Calculated properties

When trigonal CMoNNb (P3m1) (ordered P3m1 structure with 25% unlike-atom pairs) is calculated with r2SCAN, the calculated band gap is 0.00 eV.

Measurements on SnTe (phase not stated) find a band gap of 0.3 eV (8e+20 carriers per cm³, 4.2 K, p-type, tunnelling). We ran optB88-vdW on cubic SnTe (tin telluride) (Fm3̄m) (fixed GeTe cell) and found that its calculated band gap is 0.00 eV.

In the lab, NaBr (rock-salt, Fm-3m) at ambient pressure shows a band gap of 7.5 eV (approximate). We ran GW (G0W0@PBE) on rock-salt NaBr (Fm-3m) (at 6 GPa) and found that its calculated band gap is 7.04 eV.

We ran HSE06@PBE on HfSiC2 (P63mc) (-2.25% biaxial strain in the (0001) plane, other dimensions held) and found that its calculated band gap is 1.44 eV.